DFT results

According to r2SCAN on r2SCAN+rVV10 geometries, a C atom (in C4H10O3P; bonded to 2 H and 2 C; C-C 1.52 Å) of reacted BuPO3H2 (split into C4H10O3P (on Si) and H (on O)) on dehydrated amorphous SiO2 surface exposing strained silicon atoms and bearing 1.4 free OH groups per square nanometer (0.69 nm⁻² coverage) (remark: one small patch, and a learned potential made the glass; the surface is metastable, as it has a lower form; other products may be lower) has a ground-state Bader charge of C of 0.08 e, a final-state partial charge on C from Bader analysis, including the charge of the core hole of -1.09 e and an increase in the adsorbate's Bader electron population with the core hole (an overestimate of the charge transfer) of 0.05.